First-principles data

Calculations on one Xe atom in a-TiSi2O6 (at one cell's bottleneck, in a ring of 4 Ti, 4 Si and 8 O atoms, centred 1.49 Å from the nearest atom of the undisturbed glass, closest contact Xe to O 2.76 Å) with PBE0-D3(BJ) on r²SCAN+rVV10 geometries (remark: not checked against measurements; a learned potential made the glass; bonds of the glass change) yield a permeation barrier (highest point on the lowest-barrier path through the glass, relative to the free gas) of 2.90 eV.
Calculations on the reaction Cu(CF3C(O)CC(CF3)O)(vtms)* → Cu(vtms)* + CF3C(O)CC(CF3)O* on Al/Cu-terminated θ-CuAl2(101) (vtms: vinyltrimethylsilane, SiC5H12) with harmonic transition-state theory on optB88-vdW//rev-vdW-DF2 (remark: the same calculation in rev-vdW-DF2 missed its lab check on barriers; the saddle has no imaginary mode on a rigid slab) yield a log10 kb (s⁻¹ per site, unit coverages) at 300 °C of 7.0.